Calculated properties

* (010)-oriented Zn24Be3S26 surface (Cm): r2SCAN surface energy σ 0.52 J/m^2
* ilmenite-type CuVO3 (R-3): r2SCAN+U atomic volume 10.1 Å3/atom
* LaV3O9 (C2221): HSE06 calculated smallest valence-to-conduction band separation at the same k-point 4.27 eV, calculated fundamental gap including spin–orbit effects 4.13 eV
* LaRu2C2 (Fddd): r2SCAN formation energy per atom -0.20 eV atom⁻¹